InMe2Cl adsorbed on bare Cu(111), coverage 1.14 per nm², reacted: split into InCH3 (on Cu), CH3 (on Cu) and Cl (on Cu), 1 In-C and 1 In-Cl bonds opened
functional: rev-vdW-DF2
min. d(In–Cu), adsorbate In to surface Cu: 2.59 Å